First-principles data

According to HSE06, O_i in amorphous InGaZnO₄ generated with a cooling rate of 270 K/ps (at a site where it rests at charge 0 as a peroxide ion, with O bonded to In at 2.18 Å, In at 2.21 Å, and O bonded to In at 2.11 Å, Fermi level at the conduction band minimum, against ½O2) (remark: a learned potential made the glass; not checked against measurements, and a related check on crystals missed; a single hole may be bound too weakly; one site in one model) has an E_f (q = -1) of 0.63 eV.
At the DD-PBE0 level, F on O's site in amorphous In-Ga-Zn oxide (In:Ga:Zn = 2:1:3) (at an O site originally bonded to In at 2.15 Å, In at 2.18 Å, In at 2.22 Å, In at 2.28 Å, Fermi level at the conduction band minimum, against ½F2 and ½O2) (remark: a learned potential made the glass; not checked against measurements; one site in one model) shows an E_f (q = +1) of -1.08 eV.
According to rev-vdW-DF2, cyclo[CH₂CH₂CHCHCH]* on Co/Si-terminated CoSi(100) (remark: this method missed its lab check) has a formation energy relative to CH₄(g) and H₂(g) of 3.81 eV.
According to HISS, an O vacancy near the interface of SiO₂ on the polar faces of 4H-SiC (2.6 Å into the amorphous SiO2 from interface 1, the Si face, (0001), of 4H-SiC against SiO2, at a site bonded to 2 Si, Fermi level at the VBM of 4H-SiC, against O2 molecules) (remark: one site in one model; not converged with the cell's size; not checked against measurements) has an E_f (q = +2) of 3.86 eV.
At the rev-vdW-DF2 level, CH2CCHC(CH2)O adsorbed on Ni/Si-terminated NiSi(010) (axes b < a < c) (remark: this method missed its lab check) shows a formation energy E_f with respect to gaseous CH₄, H₂O and H₂ of 3.99 eV.
At the RPBE//rev-vdW-DF2 level, atomic H adsorbed on Ru(0001) precovered with 2.5 chd per nm² (1.59 nm² cell, chd: 1,3-cyclohexadiene) (remark: the same calculation in rev-vdW-DF2 missed its lab check on clean surfaces) shows a formation energy w.r.t. H₂ gas of -0.32 eV.
At the rev-vdW-DF2 level, CHC on the (111) surface of iridium precovered with 4.8 CH₃C species per nm² (slab area 1.03 × 10⁻¹⁴ cm² per cell) (remark: this method missed its lab check on clean surfaces) shows a formation energy relative to CH₄(g) and H₂(g) of 3.01 eV and a shift in adsorption energy vs. the clean surface (positive if weaker) of 0.50 eV.
At the r²SCAN level, a peroxide O-O bond arising from self-trapping of holes (net charge +2) in amorphous In-Ga-Zn-O with [In]:[Ga]:[Zn] = 5:1:6 (on atoms within a few Å of an O site at the top of the valence band, originally bonded to Zn at 1.89 Å, Zn at 1.93 Å, Zn at 1.95 Å, Zn at 2.04 Å, Fermi level at the conduction band minimum, against the perfect film) (remark: a learned potential made the glass; not checked against measurements, and a related check on crystals missed; one site in one model; the holes would rather be in the valence band) shows an E_f (q = +2) of 2.59 eV.
According to optB88-vdW//rev-vdW-DF2, Rh(CH3NC(CH2)NCH3) adsorbed on Si-terminated MnP-type RhSi(011) (axes b < a < c) (remark: the same calculation in rev-vdW-DF2 missed its lab check) has a formation energy relative to Rh(s), CH₄(g), NH₃(g) and H₂(g) of 3.33 eV.
According to r²SCAN+rVV10//rev-vdW-DF2, adsorbed CH₃C(O)O on Rh(111) (remark: the same calculation in rev-vdW-DF2 missed its lab check; the slab's lower magnetic state isn't used) has a formation energy E_f with respect to gaseous CH₄, H₂O and H₂ of 1.49 eV.
According to r²SCAN, Ti vacancy in amorphous Ti₄₂Si₈N₅₀ (sample mean, one value per site) (remark: not checked against measurements; a learned potential made the glass; sites were chosen for an easy hop of the host's atom) has a formation energy referenced to bulk Ti of 3.44 eV.
At the r²SCAN level, an O vacancy near the SiO₂/Si₀.₇₅Ge₀.₂₅(110) interface, with Si₀.₇₅Ge₀.₂₅ strained to Si (molecular O₂ reference state, Fermi level at E_v of Si₀.₇₅Ge₀.₂₅, site bonded to 2 Si lying 0.6 Å into amorphous SiO₂ from interface 2) (remark: one site in one model; not converged with the cell's size; not checked against measurements) shows an E_f (q = +2) of 7.82 eV.
According to optB88-vdW//rev-vdW-DF2, the Ti(HF)(NH)F₂ adsorbate on the N/Ti-terminated TiN(100) facet (remark: the same calculation in rev-vdW-DF2 missed its lab check; some starts fell apart, so it may be short-lived) has a formation energy relative to Ti(s), HF(g), NH₃(g) and H₂(g) of -5.94 eV.
According to rev-vdW-DF2, atomic nitrogen adsorbed on the Si-terminated (112) surface of tetragonal MoSi₂ with 16.9 preadsorbed silicon atoms per nm² (slab area 1.24 × 10⁻¹⁴ cm² per cell) (remark: this method missed its lab check on clean surfaces; the surface itself rearranges; the layer rearranges into a lower form than its reference; the layer has a lower arrangement that the search missed) has a formation energy relative to NH₃(g) and H₂(g) of 0.09 eV and a shift in adsorption energy vs. the clean surface (positive if weaker) of 0.20 eV.
According to RPBE//rev-vdW-DF2, CH3C(O)NCH adsorbed on Co(0001) (remark: the same calculation in rev-vdW-DF2 missed its lab check) has a formation energy referenced to gas-phase CH₄, NH₃, H₂O and H₂ of 4.97 eV.
At the rev-vdW-DF2 level, Si(CH3)2(N(C(CH3)(NCH3))(CH3)) adsorbed on Cu(111) (remark: this method missed its lab check) shows a formation energy referenced to gas-phase CH₄, NH₃, SiH₄ and H₂ of 3.40 eV.
At the rev-vdW-DF2 level, Ni(CH3CH(CH3)NC(CH3)NC(CH3)CH3)(iPr-amd) adsorbed on Al/Ni-terminated NiAl(110) (iPr-amd: N,N'-diisopropylacetamidinate) (remark: this method missed its lab check; some starts fell apart, so it may be short-lived) shows a formation energy relative to Ni(s), CH₄(g), NH₃(g) and H₂(g) of 12.59 eV.
According to HSE06, N occupying the oxygen site in amorphous 2:1:1 In-Ga-Zn oxide (site: O, original coordination: 2 Zn (1.92, 2.02 Å) + 2 In (2.09, 2.15 Å), Fermi level: CBM, reference states: ½N₂ and ½O₂) (remark: a learned potential made the glass; not checked against measurements, and a related check on crystals missed; a single hole may be bound too weakly; one site in one model) has an E_f (q = 0) of 4.83 eV.
According to rev-vdW-DF2, adsorbed BHN(CH₃)₂ on Mo(321) (remark: this method missed its lab check) has a formation energy referenced to gas-phase BH₃, NH₃, CH₄ and H₂ of -1.82 eV.
According to rev-vdW-DF2, SiCl₂SiCl₃ on the Si-terminated C49-TiSi₂(021) surface (a < c < b) (remark: this method missed its lab check) has a formation energy E_f with respect to gaseous HCl, SiH₄ and H₂ of -4.94 eV.
According to optB88-vdW//rev-vdW-DF2, SiHN(CH₃)₂ adspecies on the Si termination of TaSi₂(10-12) (remark: the same calculation in rev-vdW-DF2 missed its lab check) has a formation energy referenced to gas-phase CH₄, NH₃, SiH₄ and H₂ of 0.32 eV.
According to HSE06, a Si vacancy near the interface of HfO2 on Si(001) (0.3 Å into the Si from interface 1, the upper (001) face of Si against HfO2, at a site bonded to 2 O + 2 Si, Fermi level at the VBM of Si, against Si) (remark: one site in one model; includes a wider rearrangement of the stack; not checked against measurements) has an E_f (q = 0) of 2.74 eV.
According to r²SCAN+rVV10//rev-vdW-DF2, Al(acac)(CH3) adsorbed on Al-terminated θ-CuAl2(001) precovered with 10.9 O per nm² (1.46 nm² cell, acac: acetylacetonate) (remark: the same calculation in rev-vdW-DF2 missed its lab check on clean surfaces; the surface itself rearranges; the layer rearranges into a lower form than its reference; the layer has a lower arrangement that the search missed; may include a further rebuilding of the surface) has a formation energy relative to Al(s), CH₄(g), H₂O(g) and H₂(g) of 2.86 eV.
At the HISS level, oxygen interstitial defect in amorphous In-Ga-Zn oxide of metal composition In:Ga:Zn = 1:1:2 (at a site where it rests at charge 0 as a peroxide ion, with O bonded to Ga at 1.93 Å, In at 2.19 Å, and O bonded to In at 2.07 Å, Zn at 2.20 Å, Fermi level at the conduction band minimum, against ½O2) (remark: a learned potential made the glass; not checked against measurements, and a related check on crystals missed; a single hole may be bound too weakly; one site in one model) shows an E_f (q = -1) of -0.03 eV.